Relaxed structures from a DFT study of Al(CH3CH(CH2)CH3)Cl2 adsorbed on Al/Ru-terminated RuAl(110)

They can include metastable forms and reference structures, such as a clean host or a free molecule. Learned potentials proposed many of the starting structures, and made any amorphous part.

A slab (Al33C4Cl2H9Ru32), relaxed in rev-vdW-DF2 with the first 32 atoms held:
80
Lattice="10.3674 0 0 -3.4558 9.7744 0 0 0 25" pbc="T T F"
Ru 0.864 1.222 6
Al 3.456 1.222 6
Ru 6.048 1.222 6
Al 8.639 1.222 6
Al 0 3.665 6
Ru 2.592 3.665 6
Al 5.184 3.665 6
Ru 7.776 3.665 6
Ru -0.864 6.109 6
Al 1.728 6.109 6
Ru 4.32 6.109 6
Al 6.912 6.109 6
Al -1.728 8.553 6
Ru 0.864 8.553 6
Al 3.456 8.553 6
Ru 6.048 8.553 6
Al 0 0 8.116
Ru 2.592 0 8.116
Al 5.184 0 8.116
Ru 7.776 0 8.116
Ru -0.864 2.444 8.116
Al 1.728 2.444 8.116
Ru 4.32 2.444 8.116
Al 6.912 2.444 8.116
Al -1.728 4.887 8.116
Ru 0.864 4.887 8.116
Al 3.456 4.887 8.116
Ru 6.048 4.887 8.116
Ru -2.592 7.331 8.116
Al 0 7.331 8.116
Ru 2.592 7.331 8.116
Al 5.184 7.331 8.116
Ru 0.875 1.217 10.207
Al 3.461 1.223 10.214
Ru 6.047 1.221 10.205
Al 8.644 1.226 10.213
Al -0.001 3.663 10.195
Ru 2.592 3.662 10.204
Al 5.189 3.678 10.223
Ru 7.77 3.673 10.209
Ru -0.871 6.111 10.211
Al 1.73 6.119 10.228
Ru 4.324 6.092 10.202
Al -1.742 8.533 10.231
Al 3.45 8.545 10.21
Ru 0.859 8.556 10.216
Ru 6.061 8.559 10.202
Al 6.908 6.115 10.299
Al 5.174 7.336 12.217
Al 5.173 0.019 12.344
Ru 7.762 0.013 12.287
Al 10.345 0.03 12.324
Al 1.762 2.422 12.338
Al 6.95 2.431 12.31
Ru -0.832 2.474 12.292
Ru 4.332 2.454 12.287
Ru 0.831 4.843 12.287
Al 3.409 4.91 12.309
Al 8.596 4.918 12.301
Al 0.022 7.297 12.326
Ru 2.585 7.369 12.342
Ru -0.862 9.762 12.283
Ru 5.974 4.845 12.452
Ru -2.585 7.4 12.473
H 3.184 7.2 14.261
Al 6.261 6.445 14.531
Cl 6.334 4.246 14.955
Cl -2.113 7.346 14.998
H 3.541 4.964 15.355
C 3.393 7.149 15.397
H 5.106 8.483 15.444
C 4.887 7.409 15.603
H 2.787 9.232 15.637
H 1.897 5.585 15.66
H 1.453 8.061 15.829
C 2.966 5.758 15.855
C 2.522 8.237 16.027
H 5.129 7.203 16.665
H 3.14 5.656 16.94
H 2.673 8.248 17.119

A slab (Al33C4Cl2H9Ru32), relaxed in rev-vdW-DF2 with the first 32 atoms held:
80
Lattice="10.3674 0 0 -3.4558 9.7744 0 0 0 25" pbc="T T F"
Ru 0.864 1.222 6
Al 3.456 1.222 6
Ru 6.048 1.222 6
Al 8.639 1.222 6
Al 0 3.665 6
Ru 2.592 3.665 6
Al 5.184 3.665 6
Ru 7.776 3.665 6
Ru -0.864 6.109 6
Al 1.728 6.109 6
Ru 4.32 6.109 6
Al 6.912 6.109 6
Al -1.728 8.553 6
Ru 0.864 8.553 6
Al 3.456 8.553 6
Ru 6.048 8.553 6
Al 0 0 8.116
Ru 2.592 0 8.116
Al 5.184 0 8.116
Ru 7.776 0 8.116
Ru -0.864 2.444 8.116
Al 1.728 2.444 8.116
Ru 4.32 2.444 8.116
Al 6.912 2.444 8.116
Al -1.728 4.887 8.116
Ru 0.864 4.887 8.116
Al 3.456 4.887 8.116
Ru 6.048 4.887 8.116
Ru -2.592 7.331 8.116
Al 0 7.331 8.116
Ru 2.592 7.331 8.116
Al 5.184 7.331 8.116
Ru 0.864 1.222 10.205
Al 3.449 1.215 10.228
Ru 6.052 1.222 10.205
Al 8.642 1.22 10.216
Al 0.009 3.684 10.226
Ru 2.589 3.672 10.204
Al 5.184 3.665 10.189
Ru 7.777 3.661 10.205
Ru -0.865 6.096 10.208
Ru 4.312 6.109 10.205
Al 6.916 6.117 10.228
Al 3.442 8.539 10.226
Al -1.728 8.553 10.234
Ru 0.876 8.557 10.208
Ru 6.047 8.552 10.205
Al 1.72 6.115 10.298
Al -0.005 7.335 12.227
Al 5.154 0.032 12.316
Al 10.345 0.016 12.319
Al 1.768 2.435 12.301
Al 6.952 2.415 12.341
Ru -0.85 2.456 12.282
Ru 4.36 2.489 12.281
Ru 6.018 4.835 12.282
Al 3.411 4.918 12.284
Al 8.599 4.905 12.317
Al 5.205 7.296 12.301
Ru 4.313 9.758 12.283
Ru 2.565 0.012 12.353
Ru 7.756 7.353 12.352
Ru 0.797 4.852 12.462
Ru 2.604 7.405 12.462
H -2.042 7.124 14.277
H -0.47 9.319 14.266
Al 1.166 6.507 14.551
Cl 1.17 4.271 14.93
Cl 3.28 7.237 14.929
H 1.712 0.379 15.284
C -2.333 7.438 15.33
H 7.132 8.063 15.298
C -0.859 9.504 15.318
H 3.415 0.268 15.819
H 7.795 6.493 15.838
C -1.147 8.154 15.968
C 0.1 7.266 16.072
H -0.156 6.368 16.663
H 0.865 7.803 16.663
H -1.474 8.393 17.003

A slab (Al33C4Cl2H9Ru32), relaxed in rev-vdW-DF2 with the first 32 atoms held:
80
Lattice="10.3674 0 0 -3.4558 9.7744 0 0 0 25" pbc="T T F"
Ru 0.864 1.222 6
Al 3.456 1.222 6
Ru 6.048 1.222 6
Al 8.639 1.222 6
Al 0 3.665 6
Ru 2.592 3.665 6
Al 5.184 3.665 6
Ru 7.776 3.665 6
Ru -0.864 6.109 6
Al 1.728 6.109 6
Ru 4.32 6.109 6
Al 6.912 6.109 6
Al -1.728 8.553 6
Ru 0.864 8.553 6
Al 3.456 8.553 6
Ru 6.048 8.553 6
Al 0 0 8.116
Ru 2.592 0 8.116
Al 5.184 0 8.116
Ru 7.776 0 8.116
Ru -0.864 2.444 8.116
Al 1.728 2.444 8.116
Ru 4.32 2.444 8.116
Al 6.912 2.444 8.116
Al -1.728 4.887 8.116
Ru 0.864 4.887 8.116
Al 3.456 4.887 8.116
Ru 6.048 4.887 8.116
Ru -2.592 7.331 8.116
Al 0 7.331 8.116
Ru 2.592 7.331 8.116
Al 5.184 7.331 8.116
Ru 0.87 1.219 10.209
Al 3.465 1.235 10.215
Ru 6.052 1.225 10.208
Al 8.645 1.228 10.192
Ru 2.588 3.648 10.203
Al -0.003 3.669 10.228
Ru 7.764 3.672 10.21
Ru -0.867 6.106 10.21
Al 1.729 6.112 10.226
Ru 4.334 6.113 10.202
Al 6.898 6.096 10.235
Al -1.727 8.549 10.215
Al 3.451 8.543 10.227
Ru 0.864 8.551 10.202
Ru 6.052 8.556 10.204
Al 5.176 3.666 10.294
Al 3.449 4.883 12.204
Ru 2.607 0.019 12.28
Ru 7.822 0.044 12.282
Ru 9.47 2.403 12.295
Al 1.68 2.472 12.333
Al 6.87 2.482 12.293
Al -1.714 4.858 12.33
Ru 0.847 4.919 12.332
Ru 2.574 7.334 12.348
Ru 7.773 7.319 12.289
Al -0.024 7.353 12.315
Al 5.16 7.363 12.31
Al -3.414 9.753 12.339
Al 1.775 9.755 12.293
Ru 4.244 2.396 12.438
Ru 6.049 4.951 12.474
H 1.463 5.017 14.336
H 3.078 6.904 14.351
Al 4.499 3.929 14.527
Cl 4.809 1.716 14.895
Cl 6.417 4.978 15.008
H 1.491 7.501 15.038
C 2.328 6.807 15.192
C 1.863 5.362 15.353
C 3.005 4.426 15.751
H 2.584 3.437 16.008
H -0.156 5.917 15.977
H 2.888 7.149 16.08
C 0.675 5.277 16.313
H 0.304 4.244 16.388
H 3.463 4.815 16.681
H 0.977 5.604 17.322

A slab (Al33C4Cl2H9Ru32), relaxed in rev-vdW-DF2 with the first 32 atoms held:
80
Lattice="10.3674 0 0 -3.4558 9.7744 0 0 0 25" pbc="T T F"
Ru 0.864 1.222 6
Al 3.456 1.222 6
Ru 6.048 1.222 6
Al 8.639 1.222 6
Al 0 3.665 6
Ru 2.592 3.665 6
Al 5.184 3.665 6
Ru 7.776 3.665 6
Ru -0.864 6.109 6
Al 1.728 6.109 6
Ru 4.32 6.109 6
Al 6.912 6.109 6
Al -1.728 8.553 6
Ru 0.864 8.553 6
Al 3.456 8.553 6
Ru 6.048 8.553 6
Al 0 0 8.116
Ru 2.592 0 8.116
Al 5.184 0 8.116
Ru 7.776 0 8.116
Ru -0.864 2.444 8.116
Al 1.728 2.444 8.116
Ru 4.32 2.444 8.116
Al 6.912 2.444 8.116
Al -1.728 4.887 8.116
Ru 0.864 4.887 8.116
Al 3.456 4.887 8.116
Ru 6.048 4.887 8.116
Ru -2.592 7.331 8.116
Al 0 7.331 8.116
Ru 2.592 7.331 8.116
Al 5.184 7.331 8.116
Ru 0.85 1.235 10.226
Al 3.411 1.167 10.214
Ru 6.037 1.233 10.205
Al 8.628 1.185 10.235
Al 0.001 3.684 10.204
Ru 2.591 3.66 10.218
Al 5.217 3.723 10.164
Ru 7.796 3.652 10.209
Ru -0.892 6.124 10.218
Al 1.708 6.098 10.219
Ru 4.297 6.126 10.21
Al 6.889 6.084 10.231
Ru 0.871 8.536 10.208
Ru 6.065 8.541 10.228
Al -1.71 8.588 10.238
Al 3.48 8.574 10.22
Ru 4.349 2.458 12.188
Al 5.173 0.007 12.25
Al 1.75 2.434 12.338
Al 6.935 2.411 12.311
Ru -0.849 2.462 12.28
Ru 0.837 4.865 12.313
Al 3.425 4.894 12.342
Al 8.6 4.892 12.35
Ru -2.579 7.335 12.281
Al 0.02 7.322 12.341
Ru 2.615 7.324 12.275
Al 5.22 7.281 12.343
Al 10.359 0.011 12.355
Ru 6.012 4.825 12.363
Ru 4.322 9.706 12.39
Ru -0.853 9.766 12.479
Al 4.499 1.651 14.497
H 5.772 4.368 14.454
Cl 6.374 0.061 14.635
Cl 2.854 0.163 15.009
H 7.454 2.757 15.397
C 5.774 4.156 15.581
H 7.934 4.447 15.697
C 4.716 3.08 15.866
H 3.711 3.539 15.926
C 7.181 3.679 15.935
H 4.462 5.863 15.939
H 6.201 6.253 16.009
C 5.448 5.488 16.256
H 4.91 2.622 16.853
H 7.243 3.463 17.015
H 5.427 5.366 17.351

A slab (Al33C4Cl2H9Ru32), relaxed in rev-vdW-DF2 with the first 32 atoms held:
80
Lattice="10.3674 0 0 -3.4558 9.7744 0 0 0 25" pbc="T T F"
Ru 0.864 1.222 6
Al 3.456 1.222 6
Ru 6.048 1.222 6
Al 8.639 1.222 6
Al 0 3.665 6
Ru 2.592 3.665 6
Al 5.184 3.665 6
Ru 7.776 3.665 6
Ru -0.864 6.109 6
Al 1.728 6.109 6
Ru 4.32 6.109 6
Al 6.912 6.109 6
Al -1.728 8.553 6
Ru 0.864 8.553 6
Al 3.456 8.553 6
Ru 6.048 8.553 6
Al 0 0 8.116
Ru 2.592 0 8.116
Al 5.184 0 8.116
Ru 7.776 0 8.116
Ru -0.864 2.444 8.116
Al 1.728 2.444 8.116
Ru 4.32 2.444 8.116
Al 6.912 2.444 8.116
Al -1.728 4.887 8.116
Ru 0.864 4.887 8.116
Al 3.456 4.887 8.116
Ru 6.048 4.887 8.116
Ru -2.592 7.331 8.116
Al 0 7.331 8.116
Ru 2.592 7.331 8.116
Al 5.184 7.331 8.116
Ru 0.866 1.222 10.209
Al 3.459 1.225 10.2
Ru 6.066 1.224 10.2
Al 8.634 1.213 10.219
Al -0.003 3.66 10.218
Ru 2.585 3.662 10.205
Al 5.174 3.657 10.237
Ru 7.775 3.671 10.209
Ru -0.859 6.103 10.21
Al 1.744 6.124 10.219
Ru 4.323 6.111 10.212
Al 6.913 6.112 10.2
Ru 0.861 8.538 10.2
Al -1.728 8.557 10.231
Ru 6.041 8.558 10.21
Al 3.456 8.547 10.288
Al 1.75 9.76 12.192
Ru 2.589 0.073 12.31
Ru 4.246 2.406 12.328
Ru 9.474 2.428 12.285
Al 1.664 2.488 12.336
Al 6.85 2.481 12.314
Al 3.5 4.845 12.295
Ru 0.871 4.92 12.278
Ru 6.082 4.924 12.304
Ru 7.751 7.292 12.297
Al -0.048 7.378 12.321
Al 5.135 7.37 12.301
Al -3.41 9.743 12.323
Al -1.697 4.868 12.351
Ru 7.822 0.081 12.451
Ru 2.537 7.27 12.459
H 2.287 6.308 14.348
Al 2.919 8.891 14.417
Cl 4.62 0.558 14.822
H 4.959 5.597 14.803
Cl 8.147 0.285 15.036
C 2.503 7.092 15.15
H 5.343 7.248 15.375
H 1.501 7.216 15.599
H 2.888 4.37 15.731
C 4.904 6.283 15.673
C 3.464 6.425 16.164
H 5.544 5.853 16.458
C 2.913 5.06 16.593
H 1.889 5.145 16.986
H 3.484 7.085 17.053
H 3.543 4.599 17.369
